Calculated properties

crystal & space group & method & result \\
\hline
InAsO$_{4}$ & Pnma, No. 62 & r²SCAN & electron density of states mass 0.33 m_e; effective density of conduction states at 300 K 4.8e+18 per cm³; distance to the next conduction band 2.21 eV; hole mass 3.0 m_e; hole density of states mass 8.1 m_e; effective density of valence states at 300 K 5.8e+20 per cm³ \\
RbUOsO$_{6}$ & Imma, No. 74 & r²SCAN & electron density of states mass 4.6 m_e; effective density of conduction states at 300 K 2.5e+20 per cm³; distance to the next conduction band of its spin 0.13 eV; hole mass 1.0 m_e; hole density of states mass 4.6 m_e; effective density of valence states at 300 K 2.5e+20 per cm³ \\
CoFe2Br8 & C2/m & r²SCAN+U+rVV10 & electron density of states mass 14 m_e; effective density of conduction states at 300 K 1.3e+21 per cm³; distance to the next conduction band of its spin 0.00 eV; hole mass 2.2 m_e; hole density of states mass 2.7 m_e; effective density of valence states at 300 K 1.1e+20 per cm³ \\
InCr$_{3}$Te$_{3}$ & P6$_{3}$/m, No. 176 & r²SCAN & electron density of states mass 0.86 m_e; effective density of conduction states at 300 K 2e+19 per cm³; distance to the next conduction band of its spin 0.00 eV; hole mass 2.6 m_e; hole density of states mass 6.0 m_e; effective density of valence states at 300 K 3.6e+20 per cm³ \\
kieserite-type MnSeO$_{4}$·H$_{2}$O & - & r²SCAN+U & electron density of states mass 0.54 m_e; effective density of conduction states at 300 K 1e+19 per cm³; distance to the next conduction band of its spin 1.30 eV; hole mass 7.1 m_e; hole density of states mass 5.4 m_e; effective density of valence states at 300 K 3.1e+20 per cm³ \\
Rb2CdPuS4 & P2/m & r²SCAN+rVV10 & electron density of states mass 3.8 m_e; effective density of conduction states at 300 K 1.8e+20 per cm³; distance to the next conduction band of its spin 0.02 eV; distance to the conduction bottom of the other spin 1.30 eV; hole mass 0.98 m_e; hole density of states mass 1.9 m_e \\
SrGa2As2 & P2/m & r²SCAN & electron density of states mass 0.16 m_e; effective density of conduction states at 300 K 1.6e+18 per cm³; distance to the next conduction band 0.17 eV; hole mass 0.39 m_e; hole density of states mass 0.52 m_e; effective density of valence states at 300 K 9.4e+18 per cm³ \\
Li2GaBO4 & I-4 & r²SCAN & electron density of states mass 0.55 m_e; effective density of conduction states at 300 K 1e+19 per cm³; distance to the next conduction band 1.89 eV; hole mass 3.3 m_e; hole density of states mass 8.4 m_e; effective density of valence states at 300 K 6.1e+20 per cm³ \\
Li$_{6}$WP$_{4}$ & P6$_{3}$mc, No. 186 & r²SCAN & electron density of states mass 4.2 m_e; effective density of conduction states at 300 K 2.2e+20 per cm³; distance to the next conduction band 0.00 eV; hole mass 1.3 m_e; hole density of states mass 1.7 m_e; effective density of valence states at 300 K 5.4e+19 per cm³ \\
C28H16N10NiS4 & I-4 & r²SCAN+rVV10 & electron density of states mass 2.9 m_e; effective density of conduction states at 300 K 1.3e+20 per cm³; distance to the next conduction band of its spin 0.05 eV; distance to the conduction bottom of the other spin 0.09 eV; hole density of states mass 11 m_e; effective density of valence states at 300 K 8.7e+20 per cm³ \\
BaRuO4 & P21/c & r²SCAN & electron density of states mass 13 m_e; effective density of conduction states at 300 K 1.2e+21 per cm³; distance to the next conduction band of its spin 0.00 eV; hole mass 23 m_e; hole density of states mass 15 m_e; effective density of valence states at 300 K 1.5e+21 per cm³ \\
La2YScSe6 & P21/c & r²SCAN+rVV10 & electron density of states mass 1.8 m_e; effective density of conduction states at 300 K 5.9e+19 per cm³; distance to the next conduction band 0.00 eV; hole mass 0.50 m_e; hole density of states mass 0.62 m_e; effective density of valence states at 300 K 1.2e+19 per cm³ \\
Ce$_{2}$O$_{2}$(CN$_{2}$) & P6$_{3}$/mmc, No. 194 & r²SCAN & electron density of states mass 9.5 m_e; effective density of conduction states at 300 K 7.3e+20 per cm³; distance to the next conduction band of its spin 0.00 eV; hole density of states mass 38 m_e; effective density of valence states at 300 K 5.9e+21 per cm³; distance to the next valence band of its spin 0.00 eV \\
Cs$_{6}$MgBr$_{8}$ & Fm-3m, No. 225 & r²SCAN+rVV10 & electron density of states mass 0.48 m_e; effective density of conduction states at 300 K 8.5e+18 per cm³; distance to the next conduction band 1.16 eV; hole mass 2.8 m_e; hole density of states mass 9.4 m_e; effective density of valence states at 300 K 7.3e+20 per cm³ \\
MnFe$_{2}$I$_{6}$Br$_{2}$ & P-3, No. 147 & r²SCAN+U+rVV10 & electron density of states mass 13 m_e; effective density of conduction states at 300 K 1.2e+21 per cm³; distance to the next conduction band of its spin 0.05 eV; hole mass 1.5 m_e; hole density of states mass 2.5 m_e; effective density of valence states at 300 K 1e+20 per cm³ \\
KSrMnBr$_{5}$ & C2/c, No. 15 & r²SCAN+U+rVV10 & electron density of states mass 0.24 m_e; effective density of conduction states at 300 K 2.9e+18 per cm³; distance to the next conduction band of its spin 1.26 eV; distance to the conduction bottom of the other spin 0.32 eV; hole mass 3.0 m_e; hole density of states mass 1.9 m_e \\
Cs$_{2}$ZrGe$_{3}$O$_{9}$ & P6$_{3}$/m, No. 176 & r²SCAN & electron density of states mass 0.48 m_e; effective density of conduction states at 300 K 8.5e+18 per cm³; distance to the next conduction band 1.10 eV; hole mass 5.4 m_e; hole density of states mass 11 m_e; effective density of valence states at 300 K 9.2e+20 per cm³ \\
Sr2ZnBr6 & P21/c & r²SCAN+rVV10 & electron density of states mass 0.55 m_e; effective density of conduction states at 300 K 1e+19 per cm³; distance to the next conduction band 0.39 eV; hole mass 3.6 m_e; hole density of states mass 4.5 m_e; effective density of valence states at 300 K 2.4e+20 per cm³ \\
Ca3Ir(CN)3 & P63/m & r²SCAN & electron density of states mass 0.78 m_e; effective density of conduction states at 300 K 1.7e+19 per cm³; distance to the next conduction band 0.95 eV; hole mass 3.2 m_e; hole density of states mass 11 m_e; effective density of valence states at 300 K 9.3e+20 per cm³ \\
NaY$_{3}$F$_{10}$ & Fm-3m, No. 225 & r²SCAN & electron density of states mass 0.79 m_e; effective density of conduction states at 300 K 1.8e+19 per cm³; distance to the next conduction band 1.26 eV; hole mass 19 m_e; hole density of states mass 23 m_e; effective density of valence states at 300 K 2.7e+21 per cm³ \\
TlBaSeBr & R-3m & r²SCAN+rVV10 & electron density of states mass 3.2 m_e; effective density of conduction states at 300 K 1.5e+20 per cm³; distance to the next conduction band 0.96 eV; hole mass 3.5 m_e; hole density of states mass 7.0 m_e; effective density of valence states at 300 K 4.7e+20 per cm³ \\
LiBiSeS & R3m, No. 160 & r²SCAN & electron density of states mass 0.40 m_e; effective density of conduction states at 300 K 6.3e+18 per cm³; distance to the next conduction band 1.00 eV; hole mass 0.96 m_e; hole density of states mass 1.8 m_e; effective density of valence states at 300 K 6.1e+19 per cm³ \\
Ba$_{5}$GeBi$_{2}$ & Pnma, No. 62 & r²SCAN+rVV10 & electron density of states mass 0.67 m_e; effective density of conduction states at 300 K 1.4e+19 per cm³; distance to the next conduction band 0.01 eV; hole mass 1.2 m_e; hole density of states mass 2.2 m_e; effective density of valence states at 300 K 8.3e+19 per cm³ \\
C10H14MnN8O2 & P-1 & r²SCAN+rVV10 & electron density of states mass 17 m_e; effective density of conduction states at 300 K 1.7e+21 per cm³; distance to the next conduction band of its spin 0.02 eV; hole density of states mass 21 m_e; effective density of valence states at 300 K 2.4e+21 per cm³; distance to the next valence band of its spin 0.10 eV \\